Simulation summary

Within PET-OMat-S (machine-learned potential), tetragonal MgCuZn<sub>2</sub>Se<sub>4</sub> (space group I-42m) is found to have a modulus of rigidity (Hill average) of 15.41 GPa, an E<sub>Hill</sub> of 42.19 GPa, an elastic constant C<sub>11</sub> of 65.50 GPa, an elastic constant C<sub>12</sub> of 46.59 GPa, an elastic constant C<sub>13</sub> of 47.35 GPa and an elastic constant C<sub>33</sub> of 68.86 GPa.
Within DFT-PBEsol, As<sub>S</sub> in tetragonal Mn<sub>2</sub>GeS<sub>4</sub> (space group I4<sub>1</sub>/amd) (1 in 16) is found to have a length of lattice vector a of 6.932 Å, a c-axis lattice parameter of 9.819 Å, an average bond length at the dopant site (4 nearest neighbors) of 2.424 Å and a lattice volume change on a per-atom basis of 0.647 %.
Au<sub>Mn</sub> in orthorhombic HMnNiO<sub>3</sub> (space group Cmc2<sub>1</sub>) (1 in 4) was studied in DFT-HSE06, where its calculated max. energy gap near E<sub>F</sub> equals 3.261 eV, its calculated energy separation between the highest filled and lowest empty states equals 3.261 eV, its total magnetic moment per cell equals 4 μB and its max. atomic spin moment m<sub>s</sub> equals 3.451 μB.
Mo<sub>Ta</sub> in cubic TaO (space group Pm-3m) (1 in 12) was studied in DFT-r2SCAN, where its length of lattice vector a equals 4.203 Å, its average bond length at the dopant site (4 nearest neighbors) equals 2.126 Å and its lattice volume change on a per-atom basis equals -0.412 %.
monoclinic Hf<sub>3</sub>ZrSe<sub>6</sub>Te<sub>2</sub> (space group P2/m) was studied in MS1, where its DOS within ~0.4 eV of E<sub>F</sub> equals 0.146 states/eV per atom.
Within HSE06+D3, a 2D form of hexagonal NiO<sub>2</sub> (space group P6<sub>3</sub>mc) (2 layers) is found to have an electron affinity χ of 6.80 eV.
Within PET-OMat-S (machine-learned potential), tetragonal MoCuAl<sub>2</sub> (space group P4/mmm) is found to have a modulus of rigidity (Hill average) of 74.93 GPa, an E<sub>Hill</sub> of 192.0 GPa, an elastic constant C<sub>11</sub> of 205.4 GPa, an elastic constant C<sub>12</sub> of 110.7 GPa, an elastic constant C<sub>13</sub> of 116.6 GPa and an elastic constant C<sub>33</sub> of 219.5 GPa.
Within DFT-HSE06, the (110) triclinic FeN<sub>4</sub> surface (space group P-1) (3.6 Å film) is found to have a net magnetic moment μ of 0.40 μ_B/atom.
N<sub>C</sub> in monoclinic CsC<sub>2</sub>O<sub>2</sub> (space group C2/m) (1 in 16) was studied in DFT (LDA), where its total magnetic moment per cell equals 1 μB and its max. atomic spin moment m<sub>s</sub> equals 0.215 μB.
the (10-10) rhombohedral ScHf<sub>2</sub>Rh<sub>4</sub>Zn surface (space group R-3m) (3.9 Å film) was studied in DFT-r2SCAN, where its average nearest-neighbor distance equals 2.534 Å, its separation of the film's two opposite outermost atomic planes equals 3.062 Å and its shortest nearest-neighbor distance equals 2.361 Å.
A (001) surface slab of Pt<sub>6</sub>Cu<sub>5</sub>Sb (about 12 Å thick (on the ordered crystal's own axes), with Ni for the outermost Cu) was studied in DFT-r2SCAN (remark: doubtful), where its E<sub>vac</sub> − E<sub>F</sub> equals 5.20 eV.
Within DFT-HSE06, tetragonal Li<sub>2</sub>MgTiO<sub>4</sub> (space group I-4m2) is found to have a length of lattice vector a of 4.014 Å, a c-axis lattice parameter of 8.798 Å, a ρ<sub>calc</sub> of 3.515 g/cm3, an average nearest-neighbor distance of 1.974 Å and a shortest nearest-neighbor distance of 1.901 Å.
V<sub>Al</sub><sup>0</sup> (site 2 of 4) in monoclinic Ga<sub>4</sub>Al<sub>4</sub>N<sub>7</sub>P (space group Cm) (32-atom cell, from the pure elements) was studied in MACE-MPA-0 (machine-learned potential) (remark: doubtful: a label or description may not fit the structure that was computed), where its energy of formation equals 2.75 eV.
Within DFT-r2SCAN, I<sub>S</sub> (site 2 of 3) in γ-Li<sub>3</sub>PS<sub>4</sub> (1 in 16) is found to have a total magnetic moment per cell of 1 μB and a max. atomic spin moment m<sub>s</sub> of 0.265 μB.
Within vdW-DF-C09, a neutral Pd-on-Al antisite in Y3PdNiCuAl3 (space group P3) (27-atom cell) is found to have a DOS within ~0.4 eV of E<sub>F</sub> of 0.690 states/eV per atom.
Within DFT-PBEsol, the (11-20) surface of IrCo2AgAl4 (space group R-3m) (4.2 Å film) is found to have a calculated VBM–CBM gap of 0.00 eV.
Pb substituting for Ga (site 2 of 4) in δ-GaSe (space group P63mc) (1 in 24) was studied in rVV10 (remark: doubtful), where its total magnetic moment per cell equals 0.250 μB and its max. atomic spin moment m<sub>s</sub> equals 0.036 μB.
Within r2SCANh, monoclinic MgGa<sub>2</sub>SnN<sub>4</sub> (space group Pm) is found to have a calculated max. energy gap near E<sub>F</sub> of 2.083 eV and a calculated energy separation between the highest filled and lowest empty states of 2.083 eV.
A neutral K interstitial in K8Na3Tl13 (space group R-3m) (24-atom cell, from the pure elements) was studied in PET-OMAD-S (machine-learned potential), where its energy of formation equals 0.92 eV.
Se<sub>N</sub> in monoclinic Ba<sub>3</sub>NF<sub>3</sub> (space group P2<sub>1</sub>/m) (1 in 4) was studied in DFT-r2SCAN, where its energy of substitution equals -1.83 eV.
orthorhombic CuNi<sub>5</sub>Ag<sub>6</sub>Al<sub>4</sub> (space group Fmm2) was studied in r2SCAN+rVV10, where its calculated VBM–CBM gap equals 0.00 eV.
In<sub>Ga</sub> in tetragonal GaAl<sub>2</sub>P<sub>2</sub>Sb (space group I-4m2) (1 in 5) was studied in SevenNet-l3i5 (machine-learned potential), where its energy of substitution equals 0.20 eV.
the (11-20) rhombohedral HgPbO<sub>3</sub> surface (space group R-3) (8.7 Å film) was studied in DFT-HSE06, where its calculated VBM–CBM gap equals 1.03 eV.
A sheet of GeTiTe3 (space group R-3) (1 layer) was studied in DFT (LDA), where its net magnetic moment μ equals 0.00 μ_B/atom.